Calculated properties

1. CuSn4S8 (F-43m): r²SCAN net moment 0.00 μB/atom
2. MgGe2O5 (Cmcm): HSE06 net moment 0.00 μB/atom
3. BaAc5Sb2Te4 (P4/mmm): r²SCAN+rVV10 net moment 0.00 μB/atom
4. Pt6InGa5 (Pmmn): r²SCAN net moment 0.00 μB/atom